Simulation summary

WRu5Si4 (tungsten ruthenium silicide) (space group P4/mmm), (110) face by r2SCAN -> work function Φ 4.84 eV
Cr3Ge (space group Pm-3n), (100) surface, no spin by PBEsol -> work function Φ 4.49 eV
anilite Cu7S4, (011) face by r2SCAN+rVV10 -> work function Φ 5.04 eV
Ho2Fe3Al (space group R-3m), (10-17) surface by r2SCAN -> work function Φ 3.37 eV
Gd-Os compound Gd3Os (space group Pnma), (100) face by r2SCAN -> work function Φ 2.80 eV
Pb8Te (lead telluride) (space group R-3m), (0001) face by r2SCAN -> work function Φ 4.73 eV
CoSSe (space group P213), (110) face by r2SCAN -> work function Φ 5.40 eV
Fe4Pt (space group I4/mmm), (118) surface by r2SCAN -> work function Φ 4.13 eV
YPd2B (space group P6222), (10-11) surface by r2SCAN -> work function Φ 2.95 eV
Fe-Co compound Fe2Co13 (space group P-1), (2-10) face by r2SCAN -> work function Φ 5.06 eV
HfNi5 (space group F-43m), (100) surface by r2SCAN -> work function Φ 4.73 eV
Sc6FeAs2 (scandium iron arsenide) (space group P-62m), (10-10) face, no spin by PBEsol -> work function Φ 3.14 eV
CGeMn2Y (space group Cmcm), (100) face by r2SCAN -> work function Φ 3.91 eV
BFeSi (space group C2/m), (11-1) face by r2SCAN -> work function Φ 4.94 eV
CaCo2GeN (space group Cmcm), (112) surface by r2SCAN -> work function Φ 3.94 eV
Pd-Cu-Cd compound Pd15Cu4Cd (space group P4/mmm), (115) face by r2SCAN -> work function Φ 5.04 eV